MACE-MPA-0 (machine-learned potential) gives VPdAu (I4mm) (remark: without LO-TO splitting) a highest zone-center phonon frequency of 204 cm⁻¹.

HSE06 hybrid DFT predicts that Ru4Au5 (I4/mmm) has a formation energy of 0.39 eV per atom.